## dissociation of adsorbed Si2H6 into adsorbed SiH3SiH2 and H on O-precovered Mo(110) (8.0 O atoms per nm²), 1.12 nm² cell
harmonic transition-state theory on RPBE//rev-vdW-DF2 results
remark: the layer rearranges into a higher form than its reference, and a lower one may exist; an adsorbate has partly split
log10 of the backward rate constant in s⁻¹ (300 °C, per site at unit coverages): 10.1

## alpha-quartz SiO2, As-for-Si substitution, charge 0, spin 1/2, about C2 symmetry, nucleus: Si with 4 O at 1.61 to 1.63 Å, 3.13 Å from the atom with the most spin, mean of 2 alike
PBEsol on HSE06 geometries results
remark: this charge is never the stable one
net spin on the atom (in its Voronoi cell): 0.002 electrons

## (10-10)-cut slab of B4 (wurtzite, P63mc) AlN with 6 cationic layers and vacuum on both sides, 3×2 cell, bare
r2SCAN+rVV10 results
remark: not checked against measurements
effective coordination number in cation layer 1 (counted from the surface, mean of both faces): 3.4
effective coordination number in cation layer 2 (counted from the surface, mean of both faces): 4.0
effective coordination number in cation layer 3 (counted from the surface, mean of both faces): 4.0

## Lu3Cu4Ge4 in Immm, r2SCAN structure, axes a < b < c
PBEsol results
ballistic conductance per area (across the (001) plane): 0.200 ×10¹⁵ S/m²
ballistic conductance per area (across the (100) plane): 0.318 ×10¹⁵ S/m²
ballistic conductance per area (across the (010) plane): 0.234 ×10¹⁵ S/m²
ballistic conductance per area (across the (110) plane): 0.311 ×10¹⁵ S/m²
ballistic conductance per area (across the (101) plane): 0.312 ×10¹⁵ S/m²
ballistic conductance per area (across the (011) plane): 0.239 ×10¹⁵ S/m²